[rev-vdW-DF2//r²SCAN+rVV10] Si(110), with one H on each top Si atom, reaction Si-H* + MoOCl4 → Si-(MoOCl4·H)*, 1.25 nm² cell (remark: r2SCAN+rVV10 missed its lab check on barriers; an electron probably moves on adsorption; the path was followed in a higher electronic state): activation barrier relative to the adsorbed state = 1.12 eV
[rev-vdW-DF2//r²SCAN+rVV10] amorphous MoO3 with 4.1 OH/nm² (model of the native oxide on Mo), reaction Ru(tmm)(CO)3 → Ru(tmm)(CO)2* + CO (Ru(tmm)(CO)3 = tricarbonyl(trimethylenemethane)ruthenium) at a full inhibitor layer of butylphosphonic acid (bound by BuPO3H2 + OH* → PC4H10O3* + H2O; 3.4 per nm²), less one molecule per cell,, 1.46 nm² supercell (remark: not checked against measurements; a structure isn't fully relaxed; one patch of a glass that a learned potential made; the reference layer relaxed to a lower form): ΔE, separated reactants → separated products = 1.70 eV
[transition-state theory on rev-vdW-DF2//r²SCAN+rVV10] clean Cu(111) surface, reaction Ru(EtCp)2 → C14H17Ru* + H* (by C-H scission; Ru(EtCp)2 = bis(ethylcyclopentadienyl)ruthenium) at a full inhibitor layer of butylsilane (bound by SiH3(nBu) → SiC4H11* + ½ H2; 6.1 per nm²), less one molecule per cell,, A = 1.48 nm², P = 10 Pa (remark: not checked against measurements; an unconfirmed saddle; with estimated vibrations): Arrhenius activation energy referenced to the adsorbed state at 250 °C = 2.82 eV, log10 of the rate constant from the adsorbed state in s⁻¹ at 250 °C = -13.3, log10 of the reactive uptake coefficient at 250 °C = -25.4
[transition-state theory on HSE06-D3(BJ)//r²SCAN+rVV10] aminated monoclinic HfO2(001), with 3.8 bridging NH2 and 3.8 bridging OH per nm², reaction [C6H6N]* + HfCl4 → Cl* + [C6H6N]HfCl3 at a full inhibitor layer of aniline (bound by aniline + NH2* → C6H6N* + NH3; 3.8 per nm²), 1.06 nm² cell, gas at 10 Pa (remark: not checked against measurements; in the adsorbed product the ligand only bridges to the surface; the slab has a lower form; with estimated vibrations): Arrhenius activation energy for product desorption into the gas phase at 250 °C = 1.67 eV, lg(k_des/s⁻¹) for gaseous product desorption, T = 250 °C = 3.1
[transition-state theory on r²SCAN+rVV10] bare TiN(100), reaction [C4H9S]* + AlH3(NMe3) → H* + [C4H9S]AlH2(NMe3) (AlH3(NMe3) = trihydrido(trimethylamine)aluminium) at a full inhibitor layer of butanethiol (bound by BuSH → C4H9S* + ½ H2; 5.6 per nm²), 1.78 nm² cell, gas at 10 Pa (remark: not checked against measurements; a higher saddle may lie on the way; from a constrained structure, not a true saddle; other bonds change too; the reference layer relaxed to a lower form; the top is only an upper limit; the top may be a constrained point on the way into the layer; with estimated vibrations): log10 of the site-normalized net reaction rate in s⁻¹ at 150 °C, with competing channels neglected = -17.4, log10 of the site-normalized net reaction rate in s⁻¹ at 250 °C, with competing channels neglected = -14.0, log10 of the site-normalized net reaction rate in s⁻¹ at 350 °C, with competing channels neglected = -11.7
[transition-state theory on ωB97M-V//r²SCAN+rVV10] amorphous SiO2 surface bearing 4.1 OH groups per nm², reaction O-H* + Si(NCO)4 → O-Si(NCO)3* + HNCO at a full inhibitor layer of (dimethylamino)trimethylsilane (bound by SiMe3(NMe2) + H* → SiC3H9* + C2H7N; 2.8 per nm²), A = 1.45 nm², P = 10 Pa (remark: not checked against measurements; one patch of a glass that a learned potential made; the slab has a lower form; with estimated vibrations): log10 of the rate constant from the adsorbed state in s⁻¹ at 250 °C = -14.8
[r²SCAN+rVV10] ruthenium (0001) surface with an ordered (2×2) oxygen adlayer in hcp hollows at 1/4 monolayer coverage, methoxo(methyl)bis(methylcyclopentadienyl)hafnium adsorbed, 1.01 nm² supercell (remark: crowded by its periodic images): shortest distance from the molecule's Hf to the surface's O = 2.20 Å, shortest distance from the molecule's O to the surface's Ru = 2.23 Å, maximum Hf-O bond strain in the molecule on adsorption = 15 %, net QTAIM (Bader) charge of the adsorbed species = 0.16 e
[rev-vdW-DF2//r²SCAN+rVV10] amorphous RuO2 film on Ru(0001) bearing 3.8 OH/nm² (model of the native oxide on Ru), reaction Ru(EtCp)2 → C14H17Ru* + H* (by C-H scission; Ru(EtCp)2 = bis(ethylcyclopentadienyl)ruthenium) at a full inhibitor layer of butylphosphonic acid (bound by BuPO3H2 + OH* → PC4H10O3* + H2O; 3.8 per nm²), less one molecule per cell,, 1.57 nm² supercell (remark: not checked against measurements; its electronic state is in doubt; one patch of a glass that a learned potential made; the reference layer relaxed to a lower form): reaction energy before product desorption, relative to the separated reactants = 1.31 eV
[transition-state theory on r²SCAN+rVV10] clean W(110) surface, reaction [C8H17S]* + Mo(CO)6 → [C8H17S]Mo(CO)5* + CO at a full inhibitor layer of 1-octanethiol (bound by OctSH → C8H17S* + ½ H2; 6.1 per nm²), A = 1.48 nm², P = 10 Pa (remark: not checked against measurements; from a constrained structure, not a true saddle; the final products' energy is unknown; with estimated vibrations): log10 of the site-normalized net reaction rate in s⁻¹ at 150 °C, with competing channels neglected = -47.9, log10 of the site-normalized net reaction rate in s⁻¹ at 250 °C, with competing channels neglected = -39.3, log10 of the site-normalized net reaction rate in s⁻¹ at 350 °C, with competing channels neglected = -33.3
[transition-state theory on optB88-vdW//r²SCAN+rVV10] Mo(110) with a (2×1) overlayer of 0.5 ML O in threefold hollow sites, reaction [C6H6N]* + Hf(NMe2)4 → NMe2* + [C6H6N]Hf(NMe2)3 (Hf(NMe2)4 = tetrakis(dimethylamido)hafnium) at a full inhibitor layer of aniline (bound by aniline → C6H6N* + ½ H2; 3.9 per nm²), A = 1.82 nm², P = 10 Pa (remark: not checked against measurements; from a constrained structure, not a true saddle; the final products' energy is unknown; with estimated vibrations): log10 of the site-normalized net reaction rate in s⁻¹ at 150 °C, with competing channels neglected = -38.2, log10 of the site-normalized net reaction rate in s⁻¹ at 250 °C, with competing channels neglected = -32.3, log10 of the site-normalized net reaction rate in s⁻¹ at 350 °C, with competing channels neglected = -28.3
[transition-state theory on HSE06-D3(BJ)//r²SCAN+rVV10] amorphous Al2O3 (7.2 OH per nm²) that has undergone O-H* + MoOF4 → O-MoOF3* + HF, reaction MoOF3* + H2 → MoHF3(OH)*, A = 1.11 nm², P = 10 Pa (remark: not checked against measurements; a lower path may exist; one patch of a glass that a learned potential made; the slab has a lower form; with estimated vibrations): log10 of the rate constant from the adsorbed state in s⁻¹ at 250 °C = -10.6
[r²SCAN+rVV10] Cu2O(100) with 5.6 bridging OH per nm² (a model of copper's native oxide), bis(acetylacetonato)dioxomolybdenum adsorbed, 1.43 nm² cell (remark: crowded by its periodic images): difference in cell dipole moment, after minus before adsorption (positive if its positive end points outward) = 0.68 e Å, ZPE correction to the adsorption energy = 0.05 eV, entropy change upon adsorption within the harmonic approximation, T = 250 °C, p = 1 bar = -245 J/(mol K)
[ωB97M-V//r²SCAN+rVV10] (0001) facet of hexagonal La2O3 bearing 10.0 hydroxyl (OH) groups per square nanometer, reaction Ru(tmm)(CO)3 → RuC7H6O3* (in which the surface's O-H bond parts; Ru(tmm)(CO)3 = tricarbonyl(trimethylenemethane)ruthenium), 1.20 nm² supercell (remark: r2SCAN+rVV10 missed its lab check on barriers; the slab has a lower form; the surface has many forms, and lower ones may exist): ΔE‡ relative to the separated reactants = -0.01 eV
[RPBE//r²SCAN+rVV10] bare cubic TaN(100), distorted, reaction C4H10O3P* + H2O → BuPO3H2 + OH* at a full inhibitor layer of butylphosphonic acid (bound by BuPO3H2 → PC4H10O3* + ½ H2; 5.2 per nm²), 1.54 nm² supercell (remark: r2SCAN+rVV10 missed its lab check on layers' densities and losses; the ideal slab's distortion is peculiar to this cell; the reference surface relaxed to a lower form): activation barrier relative to the adsorbed state = 1.15 eV, ΔE‡ relative to the separated reactants = 1.26 eV
[transition-state theory on r²SCAN+rVV10] wurtzite-phase ZnO(0001) hydroxylated to a coverage of 5.6 bridge-bonded OH per nm², reaction C4H9S* → C4H8 + SH* at a full inhibitor layer of butanethiol (bound by BuSH + OH* → C4H9S* + H2O; 5.5 per nm²), 1.44 nm² supercell (remark: this method missed its lab check on layers' densities and losses; the polar slab has an unscreened field): log10 of the site-normalized net reaction rate in s⁻¹ at 150 °C, with competing channels neglected = -17.6, log10 of the site-normalized net reaction rate in s⁻¹ at 250 °C, with competing channels neglected = -11.6, log10 of the site-normalized net reaction rate in s⁻¹ at 350 °C, with competing channels neglected = -7.4, log10 of the site-normalized net reaction rate in s⁻¹ at 450 °C, with competing channels neglected = -4.4
[rev-vdW-DF2//r²SCAN+rVV10] amorphous InGaZnO4 with 6.9 OH per nm², reaction O-H* + HfCp(NMe2)3 → O-Hf(C5H5)(NMe2)2* + HNMe2 (HfCp(NMe2)3 = (cyclopentadienyl)tris(dimethylamido)hafnium), 1.16 nm² cell (remark: not checked against measurements; one patch of a glass that a learned potential made; the slab has a lower form): reaction energy before product desorption, relative to the separated reactants = -1.99 eV, ΔE, separated reactants → separated products = -1.50 eV, energy required to desorb the gaseous product = 0.49 eV
[transition-state theory on optB88-vdW//r²SCAN+rVV10] model of the native oxide film on cobalt, wurtzite CoO(0001) with bridging OH at a surface density of 5.7 nm⁻², reaction [C4H9S]* + MoO2Cl2 → Cl* + [C4H9S]MoO2Cl at a full inhibitor layer of butanethiol (bound by BuSH + OH* → C4H9S* + H2O; 5.7 per nm²), less one molecule per cell,, A = 1.40 nm², P = 10 Pa (remark: not checked against measurements; from a constrained structure, not a true saddle; its electronic state is in doubt; other bonds change too; the separated products may be too high; the top may be a constrained point on the way into the layer; this method nearly closes the oxide's gap; with estimated vibrations): log10 of the site-normalized net reaction rate in s⁻¹ at 250 °C, with competing channels neglected = -5.1, log10 of the site-normalized net reaction rate in s⁻¹ at 400 °C, with competing channels neglected = -4.1, log10 of the site-normalized net reaction rate in s⁻¹ at 550 °C, with competing channels neglected = -3.4
[transition-state theory on optB88-vdW//r²SCAN+rVV10 (no better than guessing on published processes)] bare C54-TiSi2(001) vs. a-SiO2 (4.1 OH/nm²), initial uptake of methoxo(methyl)bis(methylcyclopentadienyl)hafnium with no inhibitor, precursor partial pressure 10 Pa (remark: r2SCAN+rVV10 missed its lab check on sticking probabilities; first steps on ideal surfaces, not a film's selectivity; one patch of a glass that a learned potential made; the reference surface relaxed to a lower form; the slab has a lower form; this approach missed its lab check on selectivity; uptake on TiSi2(001) may be too high): log₁₀ of the uptake-rate ratio of TiSi2(001) to SiO2 at 150 °C = 0.0, log₁₀ of the uptake-rate ratio of TiSi2(001) to SiO2 at 250 °C = 0.0, log₁₀ of the uptake-rate ratio of TiSi2(001) to SiO2 at 350 °C = 0.1
[rev-vdW-DF2//r²SCAN+rVV10] dimerized (100) face of Si0.5Ge0.5 (2×1 reconstruction, every dimer atom singly H-terminated), (cyclopentadienyl)tris(dimethylamido)hafnium adsorbed, 1.22 nm² supercell (remark: not checked against measurements; one random arrangement of the alloy): molecular E_ads, negative for exothermic adsorption = -0.62 eV
[HSE06-D3(BJ)//r²SCAN+rVV10] amorphous WO3 with an OH density of 4.1 nm⁻², as a model of native W oxide, reaction [C4H9O3P]H* + HfCl4 → [C4H9O3P]HfCl3* + HCl at a full inhibitor layer of butylphosphonic acid (bound by BuPO3H2 + OH* → PC4H10O3* + H2O; 1.4 per nm²), 1.46 nm² supercell (remark: not checked against measurements; one patch of a glass that a learned potential made): ΔE, separated reactants → separated products = -0.94 eV